DFT results

## N on O's site in amorphous In-Ga-Zn oxide (In:Ga:Zn = 2:1:1), at an O site originally bonded to Zn at 1.94 Å, In at 2.12 Å, In at 2.14 Å, In at 2.19 Å
DFT-r2SCAN results
remark: a learned potential made the glass; not checked against measurements, and a related check on crystals missed; one site in one model
transition level (+1/-1) above Ev: 0.53 eV

## an O vacancy near the interface of amorphous Al2O3 on amorphous InGaZn4O7, 2.2 Å into the amorphous InGaZn4O7 from interface 1, at a site bonded to 4 Zn
DFT-HSE06 results
remark: one site in one model; the glass itself may hold the carrier; a lower structure may be missing; this method missed its lab check
(+2/0) charge transition level above the VBM of amorphous InGaZn4O7: 1.93 eV
conduction band minimum of amorphous InGaZn4O7 minus the (+2/0) charge transition level: 0.55 eV
(+2/0) charge transition level above the VBM of amorphous Al2O3: 1.72 eV
conduction band minimum of amorphous Al2O3 minus the (+2/0) charge transition level: 3.72 eV